Calculated properties

Within r2SCAN meta-GGA, a Mn dopant on a Fe site (MnFe) in NbFeRh$_{6}$ (P4/mmm) (1/4 substitution) is found to have a density of states within about 0.4 eV of the Fermi level of 0.777 states/eV per atom, a spin polarisation near the Fermi level of 7.13 %, a net spin moment of the cell of 15.86 μB and a largest spin moment on one atom of 3.929 μB.
Nb$_{2}$FeB$_{2}$ (P4/mbm) was studied in OFR2, where its density of states within about 0.4 eV of the Fermi level equals 0.454 states/eV per atom, its spin polarisation near the Fermi level equals 34.22 % and its largest spin moment on one atom equals 1.774 μB.
PtPd$_{3}$Te$_{8}$ (C2/m) was studied in OFR2, where its density of states within about 0.4 eV of the Fermi level equals 0.465 states/eV per atom.
W substituting for Hf in Hf2AlGe4 (P-4m2) (1 in 8) was studied in optB88-vdW, where its density of states within about 0.4 eV of the Fermi level equals 0.288 states/eV per atom.
A W dopant on a Sc site (WSc) (12-fold site) in Sc$_{4}$PdIn$_{3}$ (P4/mmm) (25% W doping) was studied in WC, where its density of states within about 0.4 eV of the Fermi level equals 0.997 states/eV per atom.
A Sc dopant on a Zr site (ScZr) in ZrPtGa (P$\bar{6}$2c) (1/12 substitution) was studied in DFT (PBEsol), where its density of states within about 0.4 eV of the Fermi level equals 0.413 states/eV per atom.
Au substituting for Rh (13-fold site) in YSc2Rh3 (P4/mmm) (1 in 12) was studied in HSEsol, where its density of states within about 0.4 eV of the Fermi level equals 0.327 states/eV per atom.
Within r2SCAN meta-GGA, a neutral Hf vacancy (VHf) (site 1 of 3) in Hf$_{5}$Ga$_{2}$N$_{3}$ (R$\bar{3}$m) (supercell size: 40 atoms) is found to have a density of states within about 0.4 eV of the Fermi level of 0.342 states/eV per atom.
Within r2SCAN meta-GGA, a W dopant on a Mo site (WMo) in Chevrel-phase Mo$_{6}$BiSe$_{8}$ (1/12 substitution) (remark: doubtful: the cells may differ in a second way, such as a distortion that only some of them made, so their differences needn't come from the stated change) is found to have a density of states within about 0.4 eV of the Fermi level of 0.361 states/eV per atom.
A neutral Sb interstitial (Sb$_{\mathrm{i}}$) in MgLa$_{2}$Ni$_{3}$Sb$_{4}$ (P$\bar{4}$m2) (supercell size: 30 atoms) was studied in r2SCAN meta-GGA, where its density of states within about 0.4 eV of the Fermi level equals 0.414 states/eV per atom.
A Mg dopant on a Ru site (MgRu) in RuB (P$\bar{6}$m2) (1/18 substitution) was studied in MS-PBEl, where its density of states within about 0.4 eV of the Fermi level equals 0.285 states/eV per atom.
A Li dopant on a Zn site (LiZn) (site 3 of 3) in La$_{2}$CuZn$_{4}$Ga$_{3}$ (C222) (1/12 substitution) was studied in r2SCAN meta-GGA, where its density of states within about 0.4 eV of the Fermi level equals 0.423 states/eV per atom.
Within r2SCAN meta-GGA, an O dopant on a B site (OB) in τ-boride Co$_{20}$Al$_{3}$B$_{6}$ (1/6 substitution) is found to have a density of states within about 0.4 eV of the Fermi level of 0.764 states/eV per atom, a spin polarisation near the Fermi level of -53.98 %, a net spin moment of the cell of 26.4 μB and a largest spin moment on one atom of 1.869 μB.
An In dopant on a Ga site (InGa) in MgAu$_{2}$Ga (P6$_{3}$/mmc) (1/8 substitution) was studied in r2SCAN meta-GGA, where its density of states within about 0.4 eV of the Fermi level equals 0.205 states/eV per atom.
Within r2SCAN meta-GGA, a neutral Zr vacancy (VZr) (site 5 of 5) in HfZr$_{5}$NbN$_{7}$ (R3m) (supercell size: 42 atoms) is found to have a density of states within about 0.4 eV of the Fermi level of 0.315 states/eV per atom.
Within HSE06 hybrid DFT, La$_{2}$VPt$_{3}$Si$_{4}$ (P$\bar{4}$m2) is found to have a density of states within about 0.4 eV of the Fermi level of 0.345 states/eV per atom, a spin polarisation near the Fermi level of -4.81 % and a largest spin moment on one atom of 2.345 μB.
A Mo dopant on a Ta site (MoTa) in HfTaSe (P4/nmm) (1/8 substitution) was studied in r2SCAN+D3(BJ), where its density of states within about 0.4 eV of the Fermi level equals 0.489 states/eV per atom.
Within SCAN+rVV10, an Au dopant on a Cu site (AuCu) (next to 3 Ca and 6 Mg) in CaMgCu (P31m) (1/18 substitution) is found to have a density of states within about 0.4 eV of the Fermi level of 0.568 states/eV per atom.
CoPt$_{4}$Cu$_{7}$ (P2/m) was studied in r2SCAN meta-GGA, where its density of states within about 0.4 eV of the Fermi level equals 0.478 states/eV per atom, its spin polarisation near the Fermi level equals -13.47 %, its largest spin moment on one atom equals 2.182 μB and its energy of mixing from Co5Cu7 and Pt5Cu7 in the Cmmm structure equals -45.64 meV/atom.
A neutral Sc antisite on the Al site (ScAl) in Sc$_{3}$AgAl$_{3}$Ge$_{2}$ (P31m) (supercell size: 27 atoms) was studied in DFT (PBEsol), where its density of states within about 0.4 eV of the Fermi level equals 0.588 states/eV per atom.
Within HSE06 hybrid DFT, BaLaSi$_{2}$ (Cmcm) is found to have a density of states within about 0.4 eV of the Fermi level of 0.550 states/eV per atom.
A W dopant on a Mo site (W$_{\mathrm{Mo}}$) (site 2 of 4) in VMo$_{7}$ (P4/mmm) (1/28 substitution) was studied in r2SCAN meta-GGA, where its density of states within about 0.4 eV of the Fermi level equals 0.518 states/eV per atom.
KHfS$_{2}$ (R$\bar{3}$m) was studied in r2SCAN meta-GGA, where its density of states within about 0.4 eV of the Fermi level equals 0.361 states/eV per atom.
A Fe dopant on a Ni site (FeNi) (site 3 of 4) in CaY$_{3}$Ni$_{8}$ (Cm) (1/24 substitution) was studied in r2SCAN meta-GGA, where its density of states within about 0.4 eV of the Fermi level equals 0.705 states/eV per atom, its spin polarisation near the Fermi level equals -15.21 %, its net spin moment of the cell equals 3.885 μB and its largest spin moment on one atom equals 2.874 μB.